{"compound": "MgHgZn2S4", "space_group": "P-4m2, #115", "method": "HISS", "atomic volume [Å^3/atom]": 21.7}
{"compound": "InBiS2", "space_group": "C2/m, #12", "system": "pressure: 2 GPa", "method": "r²SCAN", "atomic volume [Å^3/atom]": 25.2}
{"compound": "Be2CdZn2S5", "space_group": "R3m, #160", "system": "(11-20) in-plane biaxial strain of +2%", "method": "GGA-PBEsol", "atomic volume [Å^3/atom]": 18.6}
{"compound": "NiGa2Se4", "space_group": "I-42m, #121", "method": "PET-OMat-S (machine-learned potential)", "atomic volume [Å^3/atom]": 24.2}
{"compound": "SrHfP2", "space_group": "R-3m, #166", "method": "mBEEF", "atomic volume [Å^3/atom]": 22.7}
{"compound": "Ti2TaW5", "space_group": "C2/m, #12", "system": "(001) in-plane biaxial strain of +3%", "method": "r²SCAN", "atomic volume [Å^3/atom]": 16.6}
{"compound": "Ga3BAs4", "space_group": "R3m, #160", "method": "r²SCAN", "atomic volume [Å^3/atom]": 20.5}
{"compound": "Zn2YSnN", "space_group": "P4/mmm", "method": "GGA-PBEsol", "atomic volume [Å^3/atom]": 17.1}
{"compound": "Ti2VSi3", "space_group": "Amm2, #38", "system": "pressure: 12 GPa", "method": "PET-OMat-S (machine-learned potential)", "atomic volume [Å^3/atom]": 13.1}
{"compound": "TiSi3C4", "space_group": "Amm2, #38", "system": "(001) in-plane biaxial strain of -1%", "method": "r²SCAN", "atomic volume [Å^3/atom]": 10.9}
{"compound": "Sr2P2O2S3", "space_group": "C2/m", "method": "HSE06", "atomic volume [Å^3/atom]": 19.5}
{"compound": "Y3Ir2Pd", "space_group": "P4/mmm, #123", "method": "r²SCAN+D3(BJ)-ATM", "atomic volume [Å^3/atom]": 20.2}